r2SCAN run on BaO8P2Rh [C2/m] finished: first-neighbor distance r(P–O) = 1.51 angstrom, first-neighbor distance r(Rh–O) = 1.95 angstrom, first-neighbor distance r(Ba–O) = 2.78 angstrom
r²SCAN+rVV10 run on C16H20CuN4O6 [P-1] finished: first-neighbor distance r(H–O) = 0.97 angstrom, first-neighbor distance r(H–C) = 1.07 angstrom, first-neighbor distance r(C–O) = 1.25 angstrom, first-neighbor distance r(N–C) = 1.32 angstrom, distance between nearest carbon atoms = 1.36 angstrom, first-neighbor distance r(Cu–O) = 1.94 angstrom
r2SCAN run on SrTaO2N [Cc] finished: first-neighbor distance r(Ta–N) = 1.89 angstrom, first-neighbor distance r(Ta–O) = 1.99 angstrom, first-neighbor distance r(Sr–O) = 2.56 angstrom
r2SCAN run on Au5Sn3Sr2 [Ibam] finished: first-neighbor distance r(Au–Sn) = 2.65 angstrom, first-neighbor distance r(Sr–Au) = 3.36 angstrom